First-principles data

r2SCAN+rVV10 run on hydroxylated rutile SnO2(110), with 4.7 terminal OH and 4.7 bridging OH per nm², 1.29 nm² cell (remark: sensitive to the slab's thickness) finished: HOMO level of the slab's upper half relative to vacuum = -7.49 eV, LUMO level of the upper half of the slab relative to vacuum = -5.21 eV
HSE06//r2SCAN+rVV10 run on Si(110):H (one H per top Si atom) after 7.2 nm⁻² of the H is displaced by Cl, 1.25 nm² cell (remark: r2SCAN+rVV10 missed its lab check on level shifts) finished: HOMO level of the slab's upper half relative to vacuum = -6.19 eV, LUMO level of the upper half of the slab relative to vacuum = -4.59 eV